Simulation summary

Task: estimate the DFT (r2SCAN) result for Be3RuTi4 (space group Im-3m) (remark: doubtful: it includes the strain energy of another functional's geometry).
Answer: mixing energy relative to BeTi and RuTi in the Pm-3m structure 42.22 meV atom⁻¹